DFT-r2SCAN gives CuAu-ordered Ga0.5Al0.5As (space group P-4m2) (elements: As and Ga) an energy of the cheapest swap of As and Ga of 3.25 eV.